Simulation summary

r²SCAN run on intermetallic Ti2TaSn in Fm-3m finished: magnetic moment = 0.00 μB/atom